DFT-r2SCAN gives rhombohedral Rb$_{2}$U$_{3}$PuO$_{12}$ [R$\bar{3}$m] a conduction-band effective mass of 22.00 m_0.
DFT-r2SCAN gives orthorhombic Zr$_{4}$Ni$_{3}$Pt [Pmm2] an interband part of Im ε(ω) at a photon energy of 3 eV of 16 and an interband part of Im ε(ω) at a photon energy of 5 eV of 10.
r²SCAN+rVV10 predicts that orthorhombic RbMnUS$_{3}$ [Cmcm] has a mean atomic volume of 25.8 Å³/atom.
DFT-r2SCAN predicts that monoclinic ThNb$_{3}$O$_{9}$ [P2$_{1}$/m] has a magnetization of 0.069 T and a spin polarization at E$_{F}$ of 99 %.